{"compound": "Th2Se2S", "space_group": "R-3m, no. 166", "method": "r²SCAN, with a whole hole", "S K-edge XANES first-peak cross section (full core hole) [Mb]": 0.217, "S K-edge first-peak energy with a full core hole [eV]": 2474.06, "S K-edge E0 (first inflection, FCH) [eV]": 2470.9, "S K-edge XAS energy at maximum intensity, E_max (FCH) [eV]": 2474.1}